We ran r2SCAN+U on cubic potassium hexafluoromolybdate(III) (No. 225) and found that its average K Bader charge is 0.91 e, its average Mo Bader charge is 2.14 e and its average F Bader charge is -0.81 e.
When orthorhombic PdYSi (No. 44) is calculated with DFT (r2SCAN), the average Y Bader charge is 1.73 e, the average Pd Bader charge is -1.17 e and the average Si Bader charge is -0.56 e.
When cubic AlV3H3 (No. 223) is calculated with DFT (r2SCAN), the average V Bader charge is 0.74 e, the average Al Bader charge is 0.08 e and the average H Bader charge is -0.77 e.
When monoclinic In2KRbO2 (No. 8) is calculated with DFT (r2SCAN), the average Rb Bader charge is 0.76 e, the average K Bader charge is 0.80 e, the average In Bader charge is 0.57 e and the average O Bader charge is -1.35 e.
When hexagonal MnBa3N3 (No. 176) is calculated with DFT (r2SCAN), the average Ba Bader charge is 1.23 e, the average Mn Bader charge is 0.96 e and the average N Bader charge is -1.50 e.
We ran r2SCAN+rVV10 on C26H14F4I2N6 (P-1) and found that its average C Bader charge is 0.17 e, its average H Bader charge is 0.09 e, its average N Bader charge is -0.58 e, its average I Bader charge is 0.29 e and its average F Bader charge is -0.69 e.
We ran DFT (r2SCAN) on orthorhombic Sn4Pd2Rh2La3 (No. 71) and found that its average La Bader charge is 1.58 e, its average Rh Bader charge is -0.83 e, its average Pd Bader charge is -1.04 e and its average Sn Bader charge is -0.25 e.
We ran DFT (r2SCAN) on monoclinic Mn3Cr2C2 (No. 15) and found that its average Cr Bader charge is 0.72 e, its average Mn Bader charge is 0.56 e and its average C Bader charge is -1.57 e.